Al2CaSi2, (11-20)-oriented film, around 8 angstroms thick, outermost calcium swapped out for magnesium; PBEsol (remark: doubtful: the gap is so narrow that the bands may be crossed or inverted); theoretical lowest direct band-gap energy E_dir 0.211 eV
CdZnO2 (P3m1), (11-20) surface, 13.5 Å film; PBEsol0; theoretical lowest direct band-gap energy E_dir 2.558 eV
AlGa3As4 (11-20) surface (P3m1, No. 156), film thickness 8.1 Å; PBE0@PBE; theoretical lowest direct band-gap energy E_dir 2.789 eV; vs measured: Ga0.75Al0.25As (alloy, F-43m): band gap = 1.81 eV (film, 300 K, direct, reflectivity)
Sn2SSe3 (Pm, No. 6), 2D sheet, 1L; rev-vdW-DF2; theoretical lowest direct band-gap energy E_dir 0.840 eV
zinc-blende ZnSe (F-43m), (110) surface, 6.0 Å film; BLYP+D3(BJ); theoretical lowest direct band-gap energy E_dir 2.006 eV; vs measured: bulk ZnSe (zincblende, F-43m): band gap = 2.82 eV (direct)
GeSnO4 (010) surface (Cmmm, No. 65), film thickness 9.8 Å; HSE06@PBE; theoretical lowest direct band-gap energy E_dir 2.502 eV
K2PtC2 (P-3m1), (11-20) surface, 7.6 Å film; PBEsol; theoretical lowest direct band-gap energy E_dir 0.341 eV
BiSnSbTe4 (R3m, No. 160); WC; theoretical lowest direct band-gap energy E_dir 0.195 eV
caesium iodide (CsI), (001)-oriented film, around 12 angstroms thick, outermost cesium swapped out for rubidium; revPBE; theoretical lowest direct band-gap energy E_dir 3.952 eV
In4CdAs4S (11-20) surface (R3m, No. 160), film thickness 6.5 Å; PBE+D3(BJ); theoretical lowest direct band-gap energy E_dir 0.857 eV
wurtzite gallium(III) arsenide (P6_3mc, No. 186); revPBE+D3(BJ); theoretical lowest direct band-gap energy E_dir 0.712 eV; vs measured: GaAs (sphalerite, F-43m): band gap = 1.43 eV (at Γ)
ZrSiC2 (P6_3mc, No. 186); HSE06; theoretical lowest direct band-gap energy E_dir 1.618 eV